Computed values

According to PBEsol, stishovite (SiO₂) in No. 136 has an aggregate shear-wave velocity VS of 5.704 km/s and a Debye characteristic temperature from elastic data of 949.0 K. When it is measured, the transverse speed of sound is 7.36 km/s (stishovite, 298 K, isotropic average from elastic moduli) and the Debye temperature is 1217 K (stishovite, 298 K, from elastic constants, from room-temperature elastic moduli).